formula; symmetry; method; remark; largest lasting moment of a d shell in the paramagnet [μB]; largest instantaneous moment of a d shell [μB]
Sc4Mn4SiGe3; Pm; PBEsol+DMFT; not the ground state; 3.179; 3.420